Within r2SCAN+rVV10, the reaction O-BH2* + NH3 → O-BH(NH2)* + H2 (co-reactant's ligand exchange; following O-H* + BH3 → O-BH2* + H2; the grafted B is bonded to one O of the surface) on α-cristobalite SiO2(101) with 4.9 single silanols per nm² (1.63 nm² cell) is found to have a lower bound on the imaginary frequency of the transition state of 441 cm^-1. The reaction O-H* + O-Ti(NMe2)3* → (O)2Ti(NMe2)2* + HNMe2 (later ligand exchange; following O-H* + Ti(NMe2)4 → O-Ti(NMe2)3* + HNMe2; the grafted Ti is bonded to one O of the surface) on Si(100)-(2×1), with one OH and one H on each dimer, and every OH on the same side of the row (1.18 nm² cell) was studied in r2SCAN+rVV10 (remark: the saddle covers only part of the step; so low a frequency is only rough), where its lower bound on the imaginary frequency of the transition state equals 54 cm^-1.